formula; case; functional; remark; result
SiO₂-on-silicon system with (001) substrate orientation; "Si dangling bond (backed by three Si, a model of the Pb1 centre) with added Cl (charge 0; at the interface; nearest its centre are Cl at 1.0 Å, Si at 1.0 Å and Si at 2.7 Å) in a stack"; PBEsol on HSE06 geometries; "atoms' shifts narrowly missed their lab check; one small model of the interface"; "defect-induced O 1s XPS binding energy shift in the initial-state approximation for the one atom of the higher-valued of 2 types located 3.5 Å from the center of the defect 0.05 eV; defect-induced initial-state Si 2p core-level shift for one atom 3.6 Å from the defect center -0.02 eV; mean initial-state O 1s core-level shift (CLS) in binding energy due to the defect for 2 atoms at 3.8 Å from its centre -0.10 eV; mean defect-induced chemical shift of the oxygen 1s binding energy (initial state, 2 atoms, lower-valued of 2 environments at 4.0 Å from the defect centre) 0.01 eV; defect-induced O 1s XPS binding energy shift in the initial-state approximation for the one atom of the higher-valued of 2 types located 4.0 Å from the center of the defect 0.05 eV; defect-induced initial-state Si 2p core-level shift for one atom 4.2 Å from the defect center -0.05 eV"
HfO₂ on Si(110) with an interfacial SiO₂ layer; "interstitial H (charge +1; 1.5 Å into the amorphous SiO2 from the SiO2/HfO2 interface nearest the channel's lower face; nearest its centre are H at 0.0 Å, O at 1.0 Å and Si at 2.2 Å) in a stack"; PBEsol on HSE06 geometries; "atoms' shifts narrowly missed their lab check; one small model of the interface"; "defect-induced initial-state O 1s core-level shift for one atom 1.0 Å from the defect center 2.93 eV; defect-induced initial-state Si 2p core-level shift for one atom 2.2 Å from the defect center 1.20 eV; defect-induced initial-state O 1s core-level shift for one atom 2.3 Å from the defect center 0.65 eV; defect-induced initial-state O 1s core-level shift for one atom 2.7 Å from the defect center 0.84 eV; defect-induced initial-state Hf 4f core-level shift for one atom 2.7 Å from the defect center 1.02 eV; defect-induced initial-state O 1s core-level shift for one atom 2.9 Å from the defect center 0.49 eV"
(100)-oriented orthorhombic HfO₂ on amorphous SiO₂; "interstitial O (charge 0; 1.3 Å into the amorphous SiO2 from the interface; nearest its centre are O at 0.0 Å, O at 1.4 Å and Si at 1.7 Å) in a stack"; PBEsol on HSE06 geometries; "atoms' shifts narrowly missed their lab check; one small model of the interface"; "defect-induced initial-state O 1s binding-energy shift for one atom 3.1 Å from the defect center (lower-valued of 2 site types at that distance) -0.11 eV; defect-induced O 1s XPS binding energy shift in the initial-state approximation for the one atom of the higher-valued of 2 types located 3.1 Å from the center of the defect 0.02 eV; defect-induced initial-state Hf 4f core-level shift for one atom 3.1 Å from the defect center -0.04 eV; defect-induced initial-state O 1s core-level shift for one atom 3.2 Å from the defect center -0.05 eV; defect-induced initial-state O 1s core-level shift for one atom 3.4 Å from the defect center 0.00 eV; mean initial-state O 1s core-level shift (CLS) in binding energy due to the defect for 2 atoms at 3.6 Å from its centre -0.01 eV"
SiO₂ on 4H-SiC(0001) and (000-1) (model 3); "Si dangling bond (backed by three C) with added F (charge 0; 0.1 Å into the amorphous SiO2 from the interface at the Si face (0001) of 4H-SiC; nearest its centre are F at 0.8 Å, Si at 0.8 Å and C at 2.2 Å) in a stack"; PBEsol on HSE06 geometries; "atoms' shifts narrowly missed their lab check; one small model of the interface"; defect-induced initial-state O 1s core-level shift for one atom 3.8 Å from the defect center -0.06 eV
a-Al₂O₃ on a-InGaZnO₄; "O vacancy with added NH (charge +2; 1.4 Å into the amorphous InGaZnO4 from the interface; nearest its centre are N at 1.4 Å, H at 1.4 Å and O at 1.8 Å) in a stack"; PBEsol on HSE06 geometries; "atoms' shifts narrowly missed their lab check; one small model of the interface; includes a wider rearrangement of the stack; the passivant doesn't stay bonded at the defect"; "defect-induced initial-state O 1s core-level shift for one atom 1.8 Å from the defect center 0.94 eV; defect-induced initial-state Ga 2p core-level shift for one atom 1.9 Å from the defect center 0.11 eV; defect-induced initial-state In 3d core-level shift for one atom 2.0 Å from the defect center 0.27 eV; defect-induced initial-state O 1s core-level shift for one atom 2.1 Å from the defect center -0.08 eV; defect-induced initial-state O 1s core-level shift for one atom 2.4 Å from the defect center 0.05 eV; defect-induced initial-state Al 2p core-level shift for one atom 2.6 Å from the defect center 0.63 eV"
TiN(001)/amorphous HfO₂/TiN(001); "O vacancy (2.0 Å into the amorphous HfO2 from the electrode's outer plane; nearest its centre are O at 1.7 Å, Hf at 1.7 Å and Hf at 1.8 Å) in a stack"; PBEsol on r2SCAN geometries; "atoms' shifts narrowly missed their lab check; one small model of the interface; the stack has a lower, rebuilt form"; "defect-induced initial-state O 1s core-level shift for one atom 1.7 Å from the defect center 0.90 eV; defect-induced initial-state Hf 4f core-level shift for one atom 1.7 Å from the defect center 0.29 eV; defect-induced initial-state Hf 4f core-level shift for one atom 1.8 Å from the defect center -0.05 eV; defect-induced initial-state Ti 2p core-level shift for one atom 2.1 Å from the defect center -0.60 eV; defect-induced initial-state N 1s binding-energy shift for one atom 2.8 Å from the defect center (lower-valued of 2 site types at that distance) 0.00 eV; defect-induced N 1s XPS binding energy shift in the initial-state approximation for the one atom of the higher-valued of 2 types located 2.8 Å from the center of the defect 0.17 eV"